Computed values

At the MACE-MPA-0 (machine-learned potential) level, ThAlPt₂ in Cmcm, No. 63 (remark: doubtful: the cell and its end members may not have kept one structure) shows a mixing energy relative to ThPt₃ and ThAl₃ in the P63/mmc structure of -205.8 meV atom⁻¹.
At the DFT-PBEsol level, ThAl₂Pt in Cmcm, No. 63 (remark: doubtful: the cell and its end members may not have kept one structure) shows a mixing energy relative to ThPt₃ and ThAl₃ in the P63/mmc structure of -200.4 meV atom⁻¹.
At the DFT-PBEsol level, Th₂Al₅Pt in Amm2, No. 38 (remark: doubtful: the cell and its end members may not have kept one structure) shows a mixing energy relative to ThPt₃ and ThAl₃ in the P63/mmc structure of -77.05 meV atom⁻¹.